Calculated properties

AlB2-type tantalum diboride [P6/mmm, hexagonal], Ca_Ta, substituted fraction x = 1/24 by DFT-HSE06 => DOS within ~0.4 eV of EF 0.246 states/eV per atom
tetragonal Zr₂Nb [P4/nmm, tetragonal], V_Nb⁰, 24-atom supercell by DFT-r2SCAN => DOS within ~0.4 eV of EF 1.332 states/eV per atom
Zr3Nb2MoN6 [P-6m2] by DFT-PBEsol => DOS within ~0.4 eV of EF 0.439 states/eV per atom, Voigt–Reuss–Hill shear modulus 158.7 GPa, VRH Young's modulus 404.9 GPa, C11 526.1 GPa, C12 188.3 GPa, C13 178.0 GPa
tetragonal VCuGa₂ [P4/mmm, tetragonal], Ga_V⁰, 32-atom supercell by DFT-HSE06 => DOS within ~0.4 eV of EF 0.318 states/eV per atom
cubic Ag₄BiSb [F4̄3m, cubic], Ag_Sb⁰, 48-atom supercell by r²SCAN+rVV10 => DOS within ~0.4 eV of EF 0.381 states/eV per atom
tetragonal YIrAl₄Si₂ [P4/mmm, tetragonal], Pd_Ir, substituted fraction x = 1/4 by DFT-PBEsol => DOS within ~0.4 eV of EF 0.328 states/eV per atom
Ta3Mo5 [I4mm], V substituting for Ta (next to 8 Mo and 6 Ta), 1 in 12 by optB88-vdW => DOS within ~0.4 eV of EF 0.552 states/eV per atom
trigonal Zr₆IrSb₂ [P31m, trigonal] by HISS => DOS within ~0.4 eV of EF 0.509 states/eV per atom